Calculated properties

Within optB86b-vdW, Sn substituting for In (site 5 of 5) in Au4In7Bi (space group Amm2) (14.3% Sn) is found to have a density of electronic states g(E) within roughly 0.4 eV on either side of the Fermi level of 0.358 states/eV per atom.

Within PBE, TaC (space group No. 186) is found to have an a-axis lattice constant of 3.425 Å and a cell length c of 11.09 Å.

A neutral N vacancy (next to 5 Hf and 1 Zr) in ordered Hf$_{0.8}$Zr$_{0.2}$N (space group No. 87) (relative to the pure elements, supercell of 30 atoms) was studied in PET-OMAD-S (machine-learned potential), where its ΔE$_f$ equals 3.3 eV.

Within r2SCAN, Si at the N position (site 1 of 2) in Ga$_2$NP (space group No. 156) (substitution level 1/8) is found to have a substitution energy of 2.1 eV.

ordered ZnSe$_{0.25}$Te$_{0.75}$ (space group No. 8) was studied in PBE, where its volume per atom equals 28 Å³/atom.

ZnAg3 (space group P63/mmc) was studied in r2SCAN (remark: doubtful), where its density of electronic states g(E) within roughly 0.4 eV on either side of the Fermi level equals 0.246 states/eV per atom.

ordered Cd$_{0.5}$Mg$_{0.5}$O (space group No. 166) was studied in PBEsol, where its a-axis lattice constant equals 3.142 Å, its cell length c equals 15.71 Å, its D$_{calc}$ equals 6.258 g cm⁻³, its average nearest-neighbor distance equals 2.192 Å and its closest atom–atom distance equals 2.142 Å.

Within PBEsol, the CrSb$_2$ (0 0 1) surface (space group No. 58) (6.3 Å slab) (remark: not the ground state) is found to have a magnetic moment per atom of 1.1 μB/atom.

CrOCl (space group No. 59) was studied in rev-vdW-DF2, where its m$_e$* equals 1.28 mₑ.

Within PBE, a freestanding sheet of MoSeTe is found to have a m$_e$* of 0.62 mₑ.

The (11-20) surface of InGaZnO4 (space group R3m) (8.2 Å film) was studied in r2SCAN+D3(BJ), where its E$_{vac}$ − E$_{VBM}$ equals 6.2 eV.

Al at the Ge position (4-fold site) in gamma-Ge$_3$N$_4$ (substitution level 1/12) was studied in PBEsol, where its total spin moment per cell equals 0.938 μ_B and its maximum spin magnetic moment on a single atom equals 0.037 μ_B.

Ge at the As position (site 2 of 3) in a sheet of ordered SiAs$_{0.5}$P$_{0.5}$ (x_Ge = 11.1%) was studied in SCAN, where its work function Φ equals 5.7 eV.

Within PBE, the Ti$_3$CN$_2$ (10$\bar{1}$0) surface (space group No. 164) (7.9 Å slab) is found to have a surface energy γ of 3.0 J/m^2.

ordered Ga$_{0.5}$AlIn$_{0.5}$O$_3$ (space group No. 146) was studied in PBEsol (remark: doubtful), where its orientationally averaged effective hole mass (harmonic average) equals 1.853 mₑ.

the ordered Zr$_{0.5}$Ti$_{0.5}$Si$_2$ (1 1 0) surface (space group No. 22) (8.6 Å slab) was studied in PBEsol (remark: doubtful: it includes the strain energy of another functional's geometry), where its surface energy γ equals 2.3 J/m^2.